Calculated properties

When a vacancy on the In sublattice next to an interstitial H atom in InGaZnO4 (space group P2/m) (cation-ordered structure, In site coordinated by 6 O, average distance 2.19 Å, total magnetic moment 1 μB for q = +1 and 0 μB for q = 0) is calculated with HISS + one-dimensional multiphonon theory with HSE06 coupling (remark: one charge is never the lowest (negative U); such values missed their lab check badly, and real capture can be far faster), the direct multiphonon electron capture cross-section at 300 K, charge state +1 is 2.4e-14 cm².

We ran TASK on r²SCAN+rVV10 geometries on γ-InSe (R3m) doped with P on 6.25% of the Se sites (1.1×10²¹ cm⁻³) (bulk, neutral dopants in a periodic supercell, site with 3 In neighbors below the layer midplane (along z), pristine r2SCAN+rVV10 lattice constants, 3m site symmetry, SOC neglected) (remark: not checked against measurements; another form is close in energy, and other methods may prefer it) and found that its energy difference between the valence band edge and the Fermi level (Ev − EF) is 0.342 eV and its EC − EF is 1.667 eV.

When substitutional phosphorus on an titanium site in a-TiB2 (mean across local environments, one per site) is calculated with PBEsol on r²SCAN geometries (remark: not checked against measurements; a learned potential made the glass; some hops differ from the host atom's; only 2 sites gave a value; sites were chosen for an easy hop of the host's atom), the impurity–vacancy binding energy with a neighboring V_Ti (positive values mean attraction) is 0.13 eV.

We ran r²SCAN on HSE06 geometries on F incorporated on the O sublattice next to Ti incorporated on the Hf sublattice in HfZrO4 (space group Pc) (polar orthorhombic phase, Hf and Zr in alternate (001) planes, charge -1, spin 1, on the O site with 2 Hf and 1 Zr at a mean 2.11 Å, about C1 symmetry, nucleus: Zr with 7 O at 2.05 to 2.26 Å, 3.89 Å from the atom with the most spin) (remark: hardly checked against measurements for such a metal; the isotropic part is numerically unsure by about 3 MHz; the isotropic part lacks core polarization; in a test radical the isotropic part was over 25% off the all-electron value) and found that its isotropic ⁹¹Zr HFCC is -0.69 MHz.

When an O atom (bonded to 1 In, 1 Ga and 2 Zn; 3.66 Å from the defect) at an O vacancy with one H 2.2 Å away (charge -1; as H on metal; the missing O was bonded to 2 In and 1 Zn; the metals nearest to the vacant site are Zn at 1.7 Å, In at 2.0 Å, In at 2.4 Å, Zn at 2.9 Å and Ga at 3.5 Å) in a-In–Ga–Zn–O with cation ratio In:Ga:Zn = 2:1:2 is calculated with HSE06 on r²SCAN geometries (remark: such values missed their lab check; a learned potential made the glass; metals trap two of the electrons, and in HSE06 such forms are almost never as stable as charge +1), the ¹⁷O quadrupole coupling C_Q (eQV_zz/h) is -1.53 MHz.

We ran HSE06 ΔSCF on r²SCAN+rVV10 geometries on a surface O atom (bonded to 2 Hf, and to Al of the adsorbate; 0.6 Å below the adsorbate-free surface's top heavy atom) beside the adsorbed product of the step O-H* + AlCl3 → O-AlCl2* + HCl on hydroxylated monoclinic HfO2(001), with 7.6 bridging OH per nm² (coverage 0.95 per nm²) (remark: its lab check passed, but had no case like this; the product may have lower forms) and found that its binding energy Eb of the oxygen 1s level with respect to the vacuum level of the surface without adsorbates (calibrated to one measured line) is 535.30 eV and its XPS chemical shift of O 1s from the substrate component is -0.01 eV.

When an N atom (in C6H19N3OTa; bonded to 2 C and Ta; accepting an H bond from O; one of 2 alike) of the adsorbed product of the step O-Ta(NMe2)4* + H2O → O-Ta(NMe2)3(OH)* + HNMe2 (earlier: Ta(NMe2)5 binds at O-H and loses NMe2 as HNMe2) on hydroxylated hexagonal La2O3(0001) (10.0 OH/nm²) (θ = 0.83 nm⁻²) is calculated with PBEsol ΔSCF on r²SCAN+rVV10 geometries (remark: not checked against measurements; one of several forms of this termination; the surface is metastable, as it has a lower form; the product may have lower forms; a little less sure, as it converged slowly), the N 1s BE shift, ref. N bonded to 2 C and Ta in gaseous Ta(NMe2)5, averaged over 5 such atoms is -1.53 eV.

We ran HSE06 on r²SCAN geometries on an O atom (bonded to 1 Ga and 2 Zn; 2.94 Å from the defect) at an O vacancy holding one H (charge +1; as H on metal; the missing O was bonded to 2 Ga and 1 Zn; nearest metals Ga at 1.6 Å, Zn at 1.9 Å, Ga at 2.1 Å, Zn at 3.4 Å and Zn at 3.7 Å) in gallium zinc oxide (amorphous, 2 Ga per 1 Zn) (remark: such values missed their lab check; a learned potential made the glass) and found that its ¹⁷O quadrupole coupling C_Q (eQV_zz/h) is -5.33 MHz.

We ran r²SCAN+rVV10 on the reaction Al-N + NH3 → Al-NH2 + H-N of one molecule with one Al-N bond in glassy Al3O3N (at one 1.91 Å bond picked as typical, with the attacked Al bonded to 1 O and 3 N, and the leaving N to 4 Al at angles of 87°, 113° and 114° to the bond, before the molecule comes) (remark: a learned potential made the glass) and found that its Bader atomic charge Q of the attacked aluminum centre is 2.43 e and its net atomic charge of the leaving N from Bader analysis is -2.39 e.

When H2 adsorbed on the CH3-precovered Al-terminated Al3Ta(110) surface (8.6 CH3/nm²) (slab cell with a surface area of 1.4 nm²) is calculated with r²SCAN+rVV10//rev-vdW-DF2 (remark: the same calculation in rev-vdW-DF2 missed its lab check on clean surfaces; the layer has a lower arrangement that the search missed), the surface binding energy of the adsorbate, Eb (negative if bound) is -0.05 eV and the shift in adsorption energy vs. the clean surface (positive if weaker) is 0.01 eV.

We ran LAK ΔSCF on r²SCAN geometries on an O atom (neighbours Zn at 1.89 Å (which has 4 O), Zn at 1.92 Å (4 O), Zn at 2.04 Å (3 O), Zn at 2.10 Å (4 O); 2.46 Å from the defect) at an O vacancy holding one H (charge -1; as H on metal; the missing O was bonded to 4 Zn; nearest metals Zn at 1.6 Å, Zn at 1.6 Å, Zn at 1.8 Å, Zn at 2.1 Å and Zn at 3.3 Å) in indium zinc oxide (amorphous, 1 In per 2 Zn) (remark: not checked against measurements; a learned potential made the glass; it may ionize in a larger cell; metals trap two of the electrons, and in HSE06 such forms are almost never as stable as charge +1; without the cell's charged background, about 0.2 eV higher per unit of positive charge) and found that its O 1s binding energy relative to the average for oxygen in the defect-free film is -0.14 eV.

When a cluster of 2 Zn atoms on Ru(0001) precovered with 0.25 ML of O at hcp sites in a (2×2) pattern (prior to any reaction with the substrate) is calculated with GGA-PBEsol (remark: the same calculation in r2SCAN+rVV10 missed its lab check), the total energy difference, heaped or upright configuration minus flat-lying configuration is 1.02 eV.

When the reaction Ir(EtCp)(chd)* → Ir(cyclo[CH2CHCHCHCHCH])(EtCp)* + H* on Ir(211) precovered with 7.7 CO per nm² (1.82 nm² cell, chd: 1,3-cyclohexadiene) is calculated with harmonic transition-state theory on rev-vdW-DF2 (remark: this method missed its lab check on clean surfaces' barriers; an adsorbate's ring lies on the surface, and has nearly left its metal; may be too fast, as any rise to the separated fragments isn't counted), the log10 of the forward rate coefficient in s⁻¹ at 200 °C is 9.0, the log10 of the forward rate coefficient in s⁻¹ at 300 °C is 9.7 and the log10 of the forward rate coefficient in s⁻¹ at 400 °C is 10.2.

When TiCl4 + CH3SH → Ti(CH3S)Cl3 + HCl (gas-phase protonolysis) is calculated with r²SCAN-D4//ωB97X-D3(BJ) (remark: the same calculation in ωB97M-V missed its lab check on transition metals' reaction enthalpies), the enthalpy change of the reaction at 298 K is 43.6 kJ/mol.

We ran RPBE//r²SCAN+rVV10 on the reaction H2O(g) → O(surface) + H2(g) on Si0.5Ge0.5(100)-(2×1), with one Cl on each dimer atom, after adsorbing 6.5 O per nm² (1.23 nm² cell) (remark: r2SCAN+rVV10 missed its lab check on metals; a rebuilt layer, which a real surface needn't reach; one random arrangement of the alloy) and found that its mean ΔE_rxn from zero up to this coverage is -1.21 eV.

We ran r²SCAN+rVV10 on layered hexagonal (held flat) AlN with Mg on 16.7% of the cation sites and Hf on 16.7% of the cation sites (clamped to the wurtzite phase's (0001) plane at +1% biaxial strain, one quasi-random Al32Mg8Hf8N48 cell) and found that its mean net Bader charge of Al is 2.52 e, its mean net Bader charge of Mg is 1.70 e, its mean net Bader charge of Hf is 2.32 e and its mean net Bader charge of N is -2.35 e.

When Si on the N site next to Ti incorporated on the Si sublattice in β-Si3N4 (space group P6_3/m) (most stable configuration of each charge state) is calculated with DD-r²SCAN (remark: the supercell may bias an open shell's anisotropy; not checked against measurements), the lowest eigenvalue of the elastic dipole tensor in charge state 0 (positive for lattice expansion) is -7.5 eV, the intermediate eigenvalue of the elastic dipole tensor in charge state 0 (positive for lattice expansion) is 14.1 eV and the largest eigenvalue of the defect force-dipole tensor at charge 0 (positive when the defect expands the lattice) is 18.0 eV.

When B–H bond scission of BH* to B* + H* over Rh(100) is calculated with harmonic transition-state theory on optB88-vdW//rev-vdW-DF2 (remark: the same calculation in rev-vdW-DF2 missed its lab check on barriers; the saddle is mainly another motion than the bond's breaking), the log10 of the forward rate coefficient in s⁻¹ at 200 °C is 12.7, the log10 of the forward rate coefficient in s⁻¹ at 300 °C is 12.7, the log10 of the forward rate coefficient in s⁻¹ at 400 °C is 12.7 and the lg(k_rev/s⁻¹) at 300 °C, site-normalised, unit coverages is 9.7.

We ran r²SCAN+rVV10//rev-vdW-DF2 on Co(CO)3(NO) on Co/Si-terminated CoSi(100) with 13.7 preadsorbed Si atoms per nm² (slab cell with a surface area of 1.17 nm²) (remark: the same calculation in rev-vdW-DF2 missed its lab check on clean surfaces; an adsorbed state may be short-lived; a pose with a barely broken bond is lower; it may split as it lands; the clean surface was searched harder than the layer; the slab's lower magnetic state isn't used) and found that its shift in adsorption energy vs. the clean surface (positive if weaker) is 0.28 eV.

We ran r²SCAN on Cl incorporated on the P sublattice in GaAl3P4 (space group P-43m) (chemically ordered alloy) and found that its nearest-neighbor Cl-Al distance (charge state +1) is 2.46 Å, its Cl off-site displacement, q = +1 is 0.19 Å, its nearest-neighbor Cl-Al distance (charge state 0) is 2.31 Å and its Cl off-site displacement, q = 0 is 0.94 Å.

When the reaction HF(g) → HF(surface, split or whole) on hydroxylated m-ZrO2(001) (7.5 bridging OH/nm²) after adsorption of 7.5 HF/nm² (1.07 nm² slab cell) is calculated with (RPA+rSE)@PBEsol//r²SCAN+rVV10 (remark: not checked against measurements; a rebuilt layer, which a real surface needn't reach; rSE may overbind here), the mean ΔE_rxn from zero up to this coverage is -1.50 eV.

When Si on the C site next to a vacancy on the C sublattice in 4H-SiC (both defects at cubic (k) sites of the C sublattice, net magnetic moment 0 μB when the charge is +2 and 1 μB when it is +1) is calculated with HSE06 (remark: such energies were too low in their lab check), the vertical photoluminescence energy for electron capture at charge +2 is 1.39 eV, the vertical photoionization energy for electron emission from charge state +1 is 2.48 eV, the vertical emission energy for recombination of a valence band hole with the defect in charge state +1 is 0.66 eV and the Franck-Condon photoionization energy for hole release from charge +2 is 1.75 eV.

We ran r²SCAN ΔSCF on r²SCAN+rVV10 geometries on a Mo atom (bonded to 6 C) of intact adsorbed Mo(CO)6 on bare Cu(100) slab (θ = 0.99 nm⁻²) (remark: not checked against measurements; at best metastable, as a reacted form is lower; less sure for a transition metal in a compound) and found that its Mo 3d5/2 core-level shift vs. Mo bonded to 6 C in gaseous molybdenum hexacarbonyl (adsorbate-free surface work function added) is -1.80 eV, its initial-state part of the Mo 3d5/2 shift (relative to Mo bonded to 6 C in gaseous hexacarbonylmolybdenum, after adding the adsorbate-free surface's work function) is 0.64 eV and its final-state (screening) part of the Mo 3d5/2 shift (relative to Mo bonded to 6 C in gaseous hexacarbonylmolybdenum, after adding the adsorbate-free surface's work function) is -2.44 eV.

When an O atom (bonded to 2 In and 1 Ga; 2.65 Å from the defect) at interstitial H (charge -1; as H on metal; nearest metals Ga at 1.5 Å, In at 2.5 Å, Ga at 2.6 Å, Ga at 3.1 Å and In at 3.4 Å) in amorphous In-Ga oxide (In:Ga = 2:1) is calculated with r²SCAN (remark: not checked against measurements; a learned potential made the glass; usually not the lowest form at this charge; includes a lasting rearrangement of the glass; without the cell's charged background, about 0.2 eV higher per unit of positive charge; with the core hole its sign may differ), the initial-state O 1s core-level binding energy shift relative to the O average in the defect-free film is -0.13 eV and the initial-state contribution to the O 1s binding energy shift, referenced to the same atom with no defect present is 0.18 eV.

When initially bare bixbyite Y2O3(111), after replacing 9.3 O per nm² by S (1.94 nm² cell) is calculated with r²SCAN+rVV10 (remark: a rebuilt layer, which a real surface needn't reach; from a provisional projection), the mean S-Y ICOHP for added S bonded to 3 Y is -3.56 eV and the mean S-Y bond order (ICOBI) for added S bonded to 3 Y is 0.65.

When an ordered monolayer of the carboxylic acid C13H23F3O2 (R-COOH → RCOO* + ½ H2, R = 12,12,12-trifluorododecyl) on bare NiAl(110) (2.89 molecules per nm², 1 per cell) is calculated with r²SCAN+rVV10 on rev-vdW-DF2 geometries (remark: not checked against measurements), the SAM formation energy per molecule vs the unfunctionalized surface and gas-phase precursor (negative if exothermic) is -2.47 eV and the bare-substrate work function is 4.88 eV.

When the gas-phase ion-pair formation e⁻ + LaCl3(PMe3) → LaCl2(PMe3)⁺ + Cl⁻ + e⁻ is calculated with r²SCAN-D4//ωB97X-D3(BJ) (remark: not checked against measurements), the thermodynamic threshold energy at 0 K is 6.91 eV.

When one F atom on free-standing graphene with a four-atom hole (one C and its three neighbours) whose 6 rim atoms each carry one H (at its deepest site) is calculated with RPBE-D3(0) on r²SCAN+rVV10 geometries, the net spin magnetisation is 1 Bohr magnetons.

When gaseous GeF2Br (name: bromodifluorogermyl radical) is calculated with G0W0@ωB97X-D3(BJ)//ωB97X-D3(BJ) (remark: not checked against measurements), the BE of occupied level 13 (levels counted from the highest, degeneracies grouped) is 19.0 eV, the BE of occupied level 14 (levels counted from the highest, degeneracies grouped) is 19.5 eV, the BE of occupied level 15 (levels counted from the highest, degeneracies grouped) is 25.1 eV, the BE of occupied level 16 (levels counted from the highest, degeneracies grouped) is 36.5 eV and the BE of occupied level 17 (levels counted from the highest, degeneracies grouped) is 37.0 eV.

When vacancy-assisted Mg migration in MoSi2 (space group I4/mmm) (on the Si sublattice, in a pair with one Si vacancy) is calculated with r²SCAN (remark: not checked against measurements; activation energies built on it missed their lab check), the in-plane migration barrier, (001) plane is 0.75 eV, the upper bound on the migration barrier for three-dimensional diffusion is 2.11 eV and the highest transition-state energy among the impurity hops, referenced to the ground-state impurity–vacancy complex is 0.36 eV.

We ran PBE0-D3(BJ)/SMD//B3LYP-D4 on the wet-etch step in which HF and H3O⁺ in water jointly break the Ga-O bond of the Ga2O3 cluster model Ga(OH)2(H2O)-OGa(OH)2(H2O) (reactants plus 3 explicit H2O, preformed etchant complex conc. 1 M, incoming group attaches to the metal first) (remark: this method missed its lab check; includes the metal's uptake of water; the metal may hold too few waters; forms with a further bridge, which can be much lower, were left out) and found that its G(reactant complex) − G(separated reactants) at 25 °C is -42.9 kJ/mol, its Gibbs free energy of the first transition state (Ga-F bond formation) relative to the separated reactants at 25 °C is -20.4 kJ/mol and its ΔGPC relative to isolated reactants (T = 25 °C) is -54.4 kJ/mol.

We ran optB88-vdW//rev-vdW-DF2 on NH2 on Si/Ti-terminated Ti5Si3(0001) (remark: the same calculation in rev-vdW-DF2 missed its lab check; the program warned about an electronic state) and found that its E_f (vs. NH3(g), H2(g)) is -1.59 eV.